ZnTi<sub>2</sub>V<sub>2</sub>N<sub>3</sub> (P6<sub>3</sub>/mmc) by r²SCAN => magnetic moment per atom 0.00 μB/atom
Sr<sub>3</sub>Sn<sub>2</sub>O<sub>7</sub> (Cmcm) by HSE => magnetic moment per atom 0.00 μB/atom
KSrFe<sub>4</sub>As<sub>4</sub> (P4/mmm) by r²SCAN => magnetic moment per atom 0.00 μB/atom
Ca4GeSiO8 (F-43m) by HSE => magnetic moment per atom 0.00 μB/atom
Hg2Cd (I4/mmm) by r2SCAN+rVV10 => magnetic moment per atom 0.00 μB/atom
LiAlTe<sub>2</sub> (I-42d) by HSEsol => magnetic moment per atom 0.00 μB/atom
Y<sub>5</sub>Ru<sub>2</sub>O<sub>12</sub> (C2/m) by r²SCAN => magnetic moment per atom 0.00 μB/atom
Na2CuF4 (P21/c) by HSE (remark: the magnetic order is undecided) => magnetic moment per atom 0.14 μB/atom